Computed values

Compound; Case; Method; Remark; Result
cleavage of the Mo(CO)5–N2 bond in gas-phase Mo(CO)5(N2); -; B2GP-PLYP-D3(BJ)//ωB97X-D3(BJ); not checked against measurements; bond dissociation energy at 0 K 0.94 eV
a regular Si-Si bond near the interface of SiO2 on Si(001) (model 3); 1.6 Å into the Si from interface 1, total charge 0, reaction: Si-Si + H2 → Si-H + H-Si; r2SCAN + harmonic transition-state theory; "one path at one site in one model; the reactants have a lower arrangement; only H's modes are counted; no tunnelling; not checked against measurements"; "kinetic isotope effect on the forward rate, hydrogen over deuterium (at 125 °C) 2.9; kinetic isotope effect on the forward rate, hydrogen over deuterium (at 400 °C) 2.3"
Mg-doped monoclinic Hf0.5Zr0.5O2 (P21/c) with Mg on 3.12% of cation sites and charge-compensating vacancies on 1.56% of O sites; no applied stress, one SQS realization with cell contents Zr16Hf15MgO63; PBEsol; -; "mean static permittivity (at fixed strain) 19.1; lowest principal static permittivity (at fixed strain) 15.9; middle principal static permittivity (at fixed strain) 19.9; highest principal static permittivity (at fixed strain) 21.6"
6-atom Co cluster on bare β-Si3N4(0001); lowest-energy structure found, unreacted with the surface; HSE06+D3(BJ)//r2SCAN+rVV10; "the same calculation in r2SCAN+rVV10 missed its lab check; the program warned about an electronic state; the surface is metastable, as it has a lower form"; "binding energy per atom against isolated adatoms (positive if bound) -0.18 eV; binding energy per atom against free atoms (positive if bound) 3.82 eV; energy to split into adsorbed clusters of 4 and 2 atoms -0.16 eV"
rutile TiO2 with 2 In for Ti and 1 O vacancy in 8 formula units; lowest arrangement found, stress-free, space group Imm2; r2SCAN+rVV10; not checked against measurements; "share of O in the valence band edge 0.99; share of Ti in the conduction band edge 0.77; share of In in the conduction band edge 0.14; share of O in the conduction band edge 0.09"
free pair of neutral beryllium and lanthanum atoms; lowest-energy spin-unrestricted solution found; scalar-relativistic Hartree-Fock; unlike r2SCAN's; "net number of unpaired spins (0.5 Å apart) 3; net number of unpaired spins (0.6 Å apart) 3; net number of unpaired spins (1.8 Å apart) 5; net number of unpaired spins (2 Å apart) 5"
gas-phase dissociative electron attachment e⁻ + Sn(O)Me → SnMe⁻ + O; -; ωB97M-V//ωB97X-D3(BJ); not checked against measurements; thermochemical threshold energy at 0 K 2.79 eV
reaction CoCp(CO)2* + H* → Co(CO)2* + CpH* on Co(0001); -; r2SCAN+rVV10//rev-vdW-DF2; "the same calculation in rev-vdW-DF2 missed its lab check; its magnetic state may differ from rev-vdW-DF2's; only an estimate, as no saddle converged"; activation barrier from the separately adsorbed reactants 2.24 eV